DFT results

| Formula | Symmetry | System | Method | Remark | Result |
|---|---|---|---|---|---|
| monoclinic C6 Si5 Sn1 | Cm, #8 | biaxially strained by +2.4% in the (001) plane, cell otherwise fixed | GFN1-xTB (tight binding) | doubtful | electron effective mass 0.49 electron masses |
| orthorhombic ordered AlP0.75As0.25 | Amm2, #38 | - | PET-OMat-S (machine-learned potential) | - | lowest optical phonon at the zone centre (negative if imaginary) 81.61 cm⁻¹ |
| monoclinic ordered Sc0.75In0.25N | P2_1/m, #11 | uniaxially strained by -0.75% along [100] | r²SCAN | - | longest distance from In to its first shell of neighbours 2.323 Å; mean transverse strain 0.161 % |
| Ca4P2O | I4/mmm | +1.5% biaxial strain in the (110) plane | PBE | - | electron effective mass 0.28 electron masses |
| Hg3ZnTe4 | P-4m2 | +2.4% biaxial strain in the (001) plane, other dimensions held | Stillinger-Weber (force field) | - | lowest optical phonon at the zone centre (negative if imaginary) 37.14 cm⁻¹ |
| Ti4IrCo6Ge6 | Im-3m | - | PBE | - | volume 13.6 Å³ per atom |
| rhombohedral Cd7 S5 Se2 | R3m, #160 | uniaxially strained by +2% along [1-100] | PET-MAD-S 1.6+D3(BJ) (machine-learned potential) | - | volume 26.0 Å³ per atom |
| trigonal ordered Mg0.5Zn0.5O | P3m1, #156 | uniaxially strained by +2.4% along [0001] | rigid-ion Morse (force field) | - | volume 11.9 Å³ per atom |